[r2SCAN+rVV10 with HSE06 band edges] cubic RuAl(111) contact on hexagonal Na3As(0001) (remark: this method failed a lab check: a barrier's change between two metals on one substrate): Schottky barrier height for electrons = -0.451 eV, Schottky barrier height for holes = 1.17 eV
[r2SCAN+rVV10 with HSE06 band edges] cubic RuAl(100) contact on orthorhombic K2PtS2(011) (remark: this method failed a lab check: a barrier's change between two metals on one substrate): Schottky barrier height for electrons = 0.347 eV, Schottky barrier height for holes = 2.06 eV